Calculations on low-density a-InGaZnO4 containing one V_O, ρ = 4.75 g cm⁻³ (168-atom model no. 2) with HSE06 (relaxed in HSE06) (remark: a learned potential made the glass; not checked against measurements; the RPA puts such levels lower in energy) yield a thermodynamic (+2/0) level measured downwards from the conduction band minimum, with the site optimized separately for each charge state of 0.26 eV.